When Ga2O3 (C2/m) (β-gallia-type structure, axes b < c < a, β = 104°, in shear on (100) along [00-1], other stresses relaxed) is calculated with r2SCAN, the distance between the Ga-O neighbours that the load stretches most (at 17.5% shear strain) is 2.102 Å, the distance between the Ga-O neighbours that the load stretches most (at 21% shear strain) is 2.189 Å and the distance between the Ga-O neighbours that the load stretches most (at 21.9% shear strain) is 2.249 Å.